Calculated properties

| formula | case | method | binding energy of one added Ne atom [eV] | volume that one added Ne atom takes up [Å³] | change of the cell's net moment with one Ne atom added [μB] |
|---|---|---|---|---|---|
| monoclinic digallium triselenide | neon in an interstitial position | r²SCAN | -1.02 | 25.9 | 0.00 |